Simulation summary

| compound | symmetry | system | method | remark | hole mass (harmonic mean over directions) [m_e] |
|---|---|---|---|---|---|
| ordered Sn$_{0.5}$Si$_{0.5}$O$_{2}$ | P2$_{1}$2$_{1}$2 | - | PBEsol+D3 | doubtful | 2.109 |
| WMoSe$_{2}$Te$_{2}$ | P3m1 | biaxial ε$_{∥}$ = +1.5%, (0001) plane | DFT (r2SCAN) | - | 0.859 |
| Hf$_{4}$SnSe$_{10}$ | - | 2D slab | DFT-PBEsol | doubtful: the gap is so narrow that the bands may be inverted | 0.223 |
| SrBiCuO3 | Cmcm | - | DFT-PBEsol | - | 1.295 |